Calculated properties

At the r2SCAN level, GaZnON (Pmc21) shows a lattice contribution to the thermal conductivity at room temperature, maximized over direction (Boltzmann equation, r2SCAN functional) of 43.30 W/(m·K).
According to r2SCAN, WSrN3 (C2/m) (temperature: 300, grain: 20) has a lattice contribution to the thermal conductivity at room temperature, maximized over direction (Boltzmann equation, r2SCAN functional) of 11.10 W/(m·K), an average LTC at room temperature excluding isotope scattering, from r2SCAN Boltzmann transport calculations of 7.96 W/(m·K), a four-phonon contribution to the total scattering rate of heat-carrying phonons at room temperature (BTE, r2SCAN) of 4.8 %, a Λ at κ_cum/κL = 0.5 (r2SCAN phonon BTE, 300 K) of 39.8 nm, a κph,a (300 K, r2SCAN BTE) of 5.18 W/(m·K) and a κ_lat,b (300 K, BTE, r2SCAN) of 11.10 W/(m·K).